First-principles data

When an oxygen vacancy (V_O) in body-centered tetragonal NbO2 [I41/a, no. 88] (16f site, fractional coordinates 0.12, 0.01, 0.26) is calculated with DD-RSH-CAM (remark: further charges may be stable; The perfect crystal gains by a distortion that a defect or a carrier set off in another calculation, so it is probably unstable at 0 K, and these numbers are for the undistorted form), the (+2/+1) thermodynamic transition level above the valence band edge is 0.56 eV, the (+2/+1) thermodynamic transition level below the conduction band edge is 0.96 eV, the (+1/0) thermodynamic transition level above the valence band edge is 0.80 eV, the donor ionization energy (+1/0) is 0.72 eV, the acceptor ionization energy (0/−1) is 1.32 eV and the (0/−1) thermodynamic transition level below the conduction band edge is 0.20 eV. We ran r2SCAN with HSE06 band edges on F on O's site in AgTaO3 [R-3c] (remark: further charges may be stable) and found that its (+1/0) thermodynamic transition level above the valence band edge is 3.37 eV and its donor ionization energy (+1/0) is 0.00 eV.